{"formula": "trigonal NiSrTeO₆", "sg": "P312, #149", "case": "biaxially strained by +3.6% in the (0001) plane, cell otherwise fixed", "xc": "DFT (r2SCAN)", "mean distance to the nearest neighbour [Å]": 1.995, "shortest distance from Sr to its first shell of neighbours [Å]": 2.593, "longest distance from Sr to its first shell of neighbours [Å]": 2.593}
{"formula": "monoclinic Ti₂Nb₂CN₃", "sg": "P2/m, #10", "case": "at the lattice parameters of Nb₂Mo₂CN₃", "xc": "DFT (r2SCAN)", "mean distance to the nearest neighbour [Å]": 2.170, "mean distance from the Ti site to its 6 nearest neighbours [Å]": 2.190}
{"formula": "cubic nickel disulphide (NiS₂)", "sg": "Pa3̄, #205", "case": "at the lattice parameters of AgS₂", "xc": "DFT (r2SCAN)", "mean distance to the nearest neighbour [Å]": 2.284, "mean distance from the Ni site to its 6 nearest neighbours [Å]": 2.632}
{"formula": "Sr4Te3", "sg": "R-3m", "case": "+2% uniaxial strain along [11-20], other dimensions held", "xc": "DFT (r2SCAN)", "mean distance to the nearest neighbour [Å]": 3.342, "shortest distance from Te to its first shell of neighbours [Å]": 3.334, "longest distance from Te to its first shell of neighbours [Å]": 3.371}
{"formula": "hexagonal Al₃Ni₂IrY₃", "sg": "P6̄2m, #189", "case": "at the lattice parameters of Y₃IrPd₂Al₃", "xc": "DFT (r2SCAN)", "mean distance to the nearest neighbour [Å]": 2.769, "mean distance from the Ni site to its 9 nearest neighbours [Å]": 2.890}
{"formula": "trigonal NbHf₃CN₃", "sg": "P3m1, #156", "case": "at the lattice parameters of Hf₃ZrCN₃", "xc": "DFT (r2SCAN)", "mean distance to the nearest neighbour [Å]": 2.253, "mean distance from the Nb site to its 6 nearest neighbours [Å]": 2.257}
{"formula": "Y2Ir2In", "sg": "Immm", "case": "+3% biaxial strain in the (100) plane, other dimensions held", "xc": "DFT (r2SCAN)", "mean distance to the nearest neighbour [Å]": 2.816, "shortest distance from Ir to its first shell of neighbours [Å]": 2.562, "longest distance from Ir to its first shell of neighbours [Å]": 3.508}
{"formula": "triclinic ordered CaAs₀.₂₅P₂.₇₅", "sg": "P1, #1", "case": "biaxially strained by +2% in the (100) plane, cell otherwise fixed", "xc": "DFT (r2SCAN)", "mean distance to the nearest neighbour [Å]": 2.389, "shortest distance from Ca to its first shell of neighbours [Å]": 2.908, "longest distance from Ca to its first shell of neighbours [Å]": 4.067}
{"formula": "α-PbO2-type titanium(IV) oxide", "case": "biaxially strained by -1.5% in the (001) plane, cell otherwise fixed", "xc": "DFT (r2SCAN)", "mean distance to the nearest neighbour [Å]": 1.859, "shortest distance from Ti to its first shell of neighbours [Å]": 1.859, "longest distance from Ti to its first shell of neighbours [Å]": 2.058}
{"formula": "trigonal In₂NP", "sg": "P3m1, #156", "case": "biaxially strained by +1.5% in the (0001) plane, cell otherwise fixed", "xc": "DFT (r2SCAN)", "mean distance to the nearest neighbour [Å]": 2.309, "shortest distance from N to its first shell of neighbours [Å]": 2.159, "longest distance from N to its first shell of neighbours [Å]": 2.321}
{"formula": "trigonal CuCd₅", "sg": "P3̄m1, #164", "case": "at the lattice parameters of Ag₅Cu", "xc": "DFT (r2SCAN)", "mean distance to the nearest neighbour [Å]": 2.745, "mean distance from the Cd site to its 12 nearest neighbours [Å]": 2.874}
{"formula": "orthorhombic ordered GaP₀.₂₅As₀.₅Sb₀.₂₅", "sg": "Pmm2, #25", "case": "at the lattice parameters of In₄PAs₂Sb", "xc": "DFT (r2SCAN)", "mean distance to the nearest neighbour [Å]": 2.615, "mean distance from the Ga site to its 4 nearest neighbours [Å]": 2.674}